{"compound": "niobium phosphide", "space_group": "P-6m2, hexagonal", "system": "(0001)-plane biaxial strain: +1.5%, cell clamped out of plane", "method": "SCAN", "density of states within about 0.2 eV of the Fermi level [states/eV per atom]": 0.232, "mean Fermi velocity [10⁵ m/s]": 3.465, "energy relative to the unstrained cell [meV/atom]": 8.046, "mean in-plane stress, positive in tension [GPa]": 5.494}
{"compound": "covellite CuS", "space_group": "P63/mmc", "method": "PBE", "density of states within about 0.4 eV of the Fermi level [states/eV per atom]": 0.327}